{"formula": "orthorhombic ordered Hf0.5Zr0.5NI", "sg": "No. 25", "xc": "r²SCAN+D4", "hole effective mass in the lightest direction [m0]": 0.19, "highest hole effective mass in any crystal direction [m0]": 1.87, "splitting between the top two valence bands at the VBM [eV]": 0.24, "avg. intralayer hole eff. mass [m0]": 0.34}
{"formula": "Na2BaP2", "sg": "I4/mmm", "xc": "r²SCAN", "hole effective mass in the lightest direction [m0]": 0.39, "highest hole effective mass in any crystal direction [m0]": 3.22, "hole density-of-states effective mass [m0]": 2.33, "splitting between the top two valence bands at the VBM [eV]": 1.29, "smallest energy separation to the next band among states near the valence band maximum [eV]": 0.93, "abs(E_v↑ − E_v↓) [eV]": 0.00}
{"formula": "rock-salt RbH", "xc": "a calculation of effective masses (r²SCAN on HSE06's structure, without spin-orbit coupling)", "hole effective mass in the lightest direction [m0]": 1.13, "highest hole effective mass in any crystal direction [m0]": 1.13, "splitting between the top two valence bands at the VBM [eV]": 3.00, "minimum energy separation to the next conduction band for states near the CBM [eV]": 3.21, "smallest energy separation to the next band among states near the valence band maximum [eV]": 3.00}
{"formula": "trigonal Ac4O5Te", "sg": "No. 164", "xc": "a calculation of effective masses (r²SCAN on HSE06's structure, without spin-orbit coupling)", "hole effective mass in the lightest direction [m0]": 0.65, "splitting between the top two valence bands at the VBM [eV]": 0.00, "minimum energy separation to the next conduction band for states near the CBM [eV]": 1.04, "smallest energy separation to the next band among states near the valence band maximum [eV]": 0.00}
{"formula": "rhombohedral BaTeO3", "sg": "No. 160", "xc": "a calculation of effective masses (r²SCAN on HSE06's structure, without spin-orbit coupling)", "hole effective mass in the lightest direction [m0]": 0.31, "highest hole effective mass in any crystal direction [m0]": 0.33, "splitting between the top two valence bands at the VBM [eV]": 2.44, "minimum energy separation to the next conduction band for states near the CBM [eV]": 0.00, "smallest energy separation to the next band among states near the valence band maximum [eV]": 2.34}
{"formula": "Cs2Bi2Al2O7", "sg": "P-3m1", "xc": "a calculation of effective masses (r²SCAN on HSE06's structure, without spin-orbit coupling)", "hole effective mass in the lightest direction [m0]": 2.35, "splitting between the top two valence bands at the VBM [eV]": 0.01, "minimum energy separation to the next conduction band for states near the CBM [eV]": 0.98, "smallest energy separation to the next band among states near the valence band maximum [eV]": 0.00}
{"formula": "defect chalcopyrite ZnAl2Se4", "xc": "a calculation of effective masses (r²SCAN on HSE06's structure, without spin-orbit coupling)", "hole effective mass in the lightest direction [m0]": 1.16, "highest hole effective mass in any crystal direction [m0]": 1.27, "splitting between the top two valence bands at the VBM [eV]": 0.00, "minimum energy separation to the next conduction band for states near the CBM [eV]": 0.42, "smallest energy separation to the next band among states near the valence band maximum [eV]": 0.00, "larger of mean m_e* and mean m_h* at the r²SCAN level [m0]": 1.23}
{"formula": "GaTeCl", "sg": "P3m1", "xc": "a calculation of effective masses (r²SCAN on HSE06+D3's structure, without spin-orbit coupling)", "hole effective mass in the lightest direction [m0]": 0.47, "highest hole effective mass in any crystal direction [m0]": 3.82, "splitting between the top two valence bands at the VBM [eV]": 0.00, "minimum energy separation to the next conduction band for states near the CBM [eV]": 1.43, "smallest energy separation to the next band among states near the valence band maximum [eV]": 0.00}
{"formula": "CuBS2", "sg": "I-42d", "xc": "r²SCAN", "hole effective mass in the lightest direction [m0]": 0.88, "highest hole effective mass in any crystal direction [m0]": 0.99, "splitting between the top two valence bands at the VBM [eV]": 0.27, "minimum energy separation to the next conduction band for states near the CBM [eV]": 1.14, "smallest r2SCAN-calculated vertical energy distance from the hole band to the next band near the VB edge [eV]": 0.23}
{"formula": "chalcopyrite CuGaS2", "sg": "No. 122", "xc": "a calculation of effective masses (r²SCAN on HSE06+D3's structure, without spin-orbit coupling)", "hole effective mass in the lightest direction [m0]": 0.71, "highest hole effective mass in any crystal direction [m0]": 1.04, "splitting between the top two valence bands at the VBM [eV]": 0.14, "minimum energy separation to the next conduction band for states near the CBM [eV]": 0.83, "smallest energy separation to the next band among states near the valence band maximum [eV]": 0.07, "splitting between the spin-up and spin-down conduction band minima [eV]": 0.00, "measured": "hole mass = 0.69 m_e (chalcopyrite)"}
{"formula": "wurtzite-derived Mg2SbN3", "xc": "a calculation of effective masses (r²SCAN on HSE06's structure, without spin-orbit coupling)", "hole effective mass in the lightest direction [m0]": 0.42, "highest hole effective mass in any crystal direction [m0]": 5.12, "splitting between the top two valence bands at the VBM [eV]": 0.23, "min[E_CB2(k) − E_CB1(k)] for k near the CBM (r2SCAN) [eV]": 2.39, "smallest energy separation to the next band among states near the valence band maximum [eV]": 0.15}
{"formula": "LiHfON", "sg": "P4/mmm", "xc": "a calculation of effective masses (r²SCAN on HSE06's structure, without spin-orbit coupling)", "hole effective mass in the lightest direction [m0]": 0.16, "highest hole effective mass in any crystal direction [m0]": 1.68, "splitting between the top two valence bands at the VBM [eV]": 0.00, "minimum energy separation to the next conduction band for states near the CBM [eV]": 4.80, "smallest energy separation to the next band among states near the valence band maximum [eV]": 0.00, "splitting between the spin-up and spin-down conduction band minima [eV]": 0.00}
{"formula": "orthorhombic ordered Ga0.5Al0.5N", "sg": "No. 26", "xc": "a calculation of effective masses (r²SCAN on HSE06's structure, without spin-orbit coupling)", "hole effective mass in the lightest direction [m0]": 1.01, "highest hole effective mass in any crystal direction [m0]": 2.63, "splitting between the top two valence bands at the VBM [eV]": 0.02, "minimum energy separation to the next conduction band for states near the CBM [eV]": 2.07, "smallest energy separation to the next band among states near the valence band maximum [eV]": 0.00}
{"formula": "monoclinic GaSbO4", "sg": "No. 13", "xc": "a calculation of effective masses (r²SCAN on HSE06's structure, without spin-orbit coupling)", "hole effective mass in the lightest direction [m0]": 1.76, "highest hole effective mass in any crystal direction [m0]": 12.16, "splitting between the top two valence bands at the VBM [eV]": 0.39, "min[E_CB2(k) − E_CB1(k)] for k near the CBM (r2SCAN) [eV]": 3.73, "smallest energy separation to the next band among states near the valence band maximum [eV]": 0.10}
{"formula": "hexagonal ZnIn2S4", "sg": "No. 186", "xc": "a calculation of effective masses (r²SCAN on HSE06+D3's structure, without spin-orbit coupling)", "hole effective mass in the lightest direction [m0]": 0.55, "splitting between the top two valence bands at the VBM [eV]": 0.00, "minimum energy separation to the next conduction band for states near the CBM [eV]": 0.39, "smallest energy separation to the next band among states near the valence band maximum [eV]": 0.00}
{"formula": "trigonal CdSbAsO6", "sg": "No. 149", "xc": "a calculation of effective masses (r²SCAN on HSE06's structure, without spin-orbit coupling)", "hole effective mass in the lightest direction [m0]": 2.65, "highest hole effective mass in any crystal direction [m0]": 7.83, "splitting between the top two valence bands at the VBM [eV]": 0.19, "min[E_CB2(k) − E_CB1(k)] for k near the CBM (r2SCAN) [eV]": 3.66, "smallest energy separation to the next band among states near the valence band maximum [eV]": 0.01}
{"formula": "rhombohedral CaCdGe2O6", "sg": "No. 146", "xc": "a calculation of effective masses (r²SCAN on HSE06's structure, without spin-orbit coupling)", "hole effective mass in the lightest direction [m0]": 1.72, "highest hole effective mass in any crystal direction [m0]": 7.04, "splitting between the top two valence bands at the VBM [eV]": 0.28, "min[E_CB2(k) − E_CB1(k)] for k near the CBM (r2SCAN) [eV]": 3.87, "smallest energy separation to the next band among states near the valence band maximum [eV]": 0.04}
{"formula": "Ba2ZnMoO6", "sg": "Fm-3m", "xc": "a calculation of effective masses (r²SCAN on HSE06's structure, without spin-orbit coupling)", "hole effective mass in the lightest direction [m0]": 1.03, "highest hole effective mass in any crystal direction [m0]": 1.03, "splitting between the top two valence bands at the VBM [eV]": 0.36, "minimum energy separation to the next conduction band for states near the CBM [eV]": 0.66, "smallest energy separation to the next band among states near the valence band maximum [eV]": 0.00, "splitting between the spin-up and spin-down conduction band minima [eV]": 0.00}
{"formula": "LiTlSe", "sg": "Pnma", "xc": "a calculation of effective masses (r²SCAN on HSE06+D3's structure, without spin-orbit coupling)", "hole effective mass in the lightest direction [m0]": 0.33, "highest hole effective mass in any crystal direction [m0]": 1.60, "splitting between the top two valence bands at the VBM [eV]": 0.83, "minimum energy separation to the next conduction band for states near the CBM [eV]": 0.00, "smallest energy separation to the next band among states near the valence band maximum [eV]": 0.51, "larger of mean m_e* and mean m_h* at the r²SCAN level [m0]": 0.46}
{"formula": "SrZn2N2", "sg": "P-3m1", "xc": "a calculation of effective masses (r²SCAN on HSE06's structure, without spin-orbit coupling)", "hole effective mass in the lightest direction [m0]": 0.63, "highest hole effective mass in any crystal direction [m0]": 1.42, "splitting between the top two valence bands at the VBM [eV]": 0.00, "minimum energy separation to the next conduction band for states near the CBM [eV]": 2.38, "smallest energy separation to the next band among states near the valence band maximum [eV]": 0.00, "larger of mean m_e* and mean m_h* at the r²SCAN level [m0]": 0.78}
{"formula": "monoclinic NaSrInO3", "sg": "No. 12", "xc": "a calculation of effective masses (r²SCAN on HSE06's structure, without spin-orbit coupling)", "hole effective mass in the lightest direction [m0]": 0.94, "highest hole effective mass in any crystal direction [m0]": 15.95, "splitting between the top two valence bands at the VBM [eV]": 0.11, "minimum energy separation to the next conduction band for states near the CBM [eV]": 3.64, "smallest energy separation to the next band among states near the valence band maximum [eV]": 0.00}
{"formula": "CuInSi2As4", "sg": "I-4", "xc": "a calculation of effective masses (r²SCAN on HSE06's structure, without spin-orbit coupling)", "hole effective mass in the lightest direction [m0]": 0.30, "highest hole effective mass in any crystal direction [m0]": 0.49, "splitting between the top two valence bands at the VBM [eV]": 0.16, "minimum energy separation to the next conduction band for states near the CBM [eV]": 0.22, "smallest energy separation to the next band among states near the valence band maximum [eV]": 0.09, "splitting between the spin-up and spin-down conduction band minima [eV]": 0.00}
{"formula": "orthorhombic InTeCl", "sg": "No. 62", "xc": "a calculation of effective masses (r²SCAN on HSE06+D3's structure, without spin-orbit coupling)", "hole effective mass in the lightest direction [m0]": 0.56, "highest hole effective mass in any crystal direction [m0]": 1.38, "splitting between the top two valence bands at the VBM [eV]": 0.00, "minimum energy separation to the next conduction band for states near the CBM [eV]": 0.49, "smallest energy separation to the next band among states near the valence band maximum [eV]": 0.00}
{"formula": "rhombohedral LaIn3O6", "sg": "No. 146", "xc": "a calculation of effective masses (r²SCAN on HSE06's structure, without spin-orbit coupling)", "hole effective mass in the lightest direction [m0]": 2.46, "highest hole effective mass in any crystal direction [m0]": 11.98, "splitting between the top two valence bands at the VBM [eV]": 0.25, "minimum energy separation to the next conduction band for states near the CBM [eV]": 3.01, "smallest energy separation to the next band among states near the valence band maximum [eV]": 0.09}